DFT results

At the r²SCAN level, the N-Si pair (N$_{\mathrm{O}}$–Si$_{\mathrm{Y}}$) in C-type yttrium sesquioxide (charge -2, C1 symmetry, local vibrational mode: the 3rd highest of 3, mainly a stretch of O-Si) (remark: its lab check passed, but had no case like this) shows an isotope shift of the harmonic wavenumber (¹⁵N in place of ¹⁴N at the defect's N) of -0.8 cm-1, an isotope shift of the harmonic wavenumber (³⁰Si in place of ²⁸Si at the defect's Si) of -4.0 cm-1 and an isotope shift of the harmonic wavenumber (¹⁸O in place of ¹⁶O at an O 1.75 Å from the defect's Si) of -13.2 cm-1. According to r²SCAN, As on N's site next to B on Ga's site in wurtzite GaN [P63mc] (charge 0, Cs symmetry, local vibrational mode: the 2nd highest of 5) (remark: may lie within the host's longitudinal optical band) has an isotope shift of the harmonic wavenumber (¹⁰B in place of ¹¹B at the defect's B) of 14.0 cm-1 and an isotope shift of the harmonic wavenumber (¹⁵N in place of ¹⁴N at an N 1.65 Å from the defect's B) of -3.7 cm-1. At the r²SCAN level, the P-Si pair (P$_{\mathrm{Ge}}$–Si$_{\mathrm{Ge}}$) in diamond-cubic germanium (at the measured lattice, charge +1, C3v symmetry, local vibrational mode: the 3rd highest of 3, 2-fold degenerate) shows an isotope shift of the harmonic wavenumber (³⁰Si in place of ²⁸Si at the defect's Si) of -0.8 cm-1. According to r²SCAN, La on Hf's site next to N on O's site in HfO2 [Pca21] (charge +2, at a 3-fold site of O, C1 symmetry, local vibrational mode: the only one, mainly a stretch of O-N) (remark: its lab check passed, but had no case like this) has an isotope shift of the harmonic wavenumber (¹⁵N in place of ¹⁴N at the defect's N) of -18.2 cm-1 and an isotope shift of the harmonic wavenumber (¹⁸O in place of ¹⁶O at an O 1.45 Å from the defect's N) of -16.5 cm-1. According to r²SCAN, the Ga-Mg pair (Ga$_{\mathrm{Si}}$–Mg$_{\mathrm{Si}}$) in 4H-carborundum (4H polytype, charge -1, Cs symmetry, local vibrational mode: the 2nd highest of 3, mostly of atoms other than the defect's Mg, in a phonon gap) (remark: its lab check passed, but had no case like this; the ground state's spin is unsure) has an isotope shift of the harmonic wavenumber (²⁶Mg in place of ²⁴Mg at the defect's Mg) of -0.9 cm-1 and an isotope shift of the harmonic wavenumber (¹³C in place of ¹²C at a C 2.10 Å from the defect's Mg) of -16.0 cm-1.